Within r²SCAN, Cu diffusion along the (11-22)[1-100] symmetric tilt grain boundary in hcp Ru (remark: this method missed its lab check) is found to have a Q = E$_f$ + E$_m$ along [1-100] (E$_f$ = 0 if no defect must form) of 4.03 eV, a Q = E$_f$ + E$_m$ along [11-2-3] (E$_f$ = 0 if no defect must form) of 3.47 eV, an activation energy in the easiest direction minus the bulk value of -1.28 eV and a lowest grain-boundary diffusion activation energy relative to bulk, including the segregation energy of -1.53 eV.